PET-OMAD-S+D3(BJ) (machine-learned potential) gives InGaS₂ [P6̄m2] (-1.5% uniaxial strain along [1-100]) a strain energy of 1.136 meV atom⁻¹ and a uniaxial normal stress (compression negative) of -1.124 GPa.

DFT (LDA) predicts that BaPbTi₂O₆ [P4/mmm] (remark: doubtful) has a harmonic average of the effective mass of holes over crystal directions of 1.046 m_e.

rigid-ion Morse (force field) gives SnGe₂SiO₈ [P2/m] (+0.5% biaxial strain in the (001) plane) a mean atomic volume of 10 Å^3/atom.

DFT-PBEsol predicts that W₃MoSi₈ [C2/m] (-2.25% uniaxial strain along [100]) has a density of states within about 0.4 eV of the Fermi energy of 0.124 states/eV per atom, a strain energy of 9.874 meV atom⁻¹ and a uniaxial normal stress (compression negative) of -10.57 GPa.

PET-OMat-S+D3(BJ) (machine-learned potential) predicts that orthorhombic BaPbO₃ (-1.5% uniaxial strain along [100]) has a strain energy of 1.728 meV atom⁻¹ and a uniaxial normal stress (compression negative) of -2.311 GPa.

DFT-PBEsol predicts that NaLiAs₂Se₄ [Cm] has a mean atomic volume of 22 Å^3/atom.

Stillinger-Weber (force field) gives Hg₂SSe [P3m1] (+1% uniaxial strain along [0001]) a mean atomic volume of 27 Å^3/atom.

DFT (LDA) predicts that InCoTeSe [P3m1] has a density of states within about 0.2 eV of the Fermi energy of 0.407 states/eV per atom and an average v_F of 4.579 10⁵ m/s.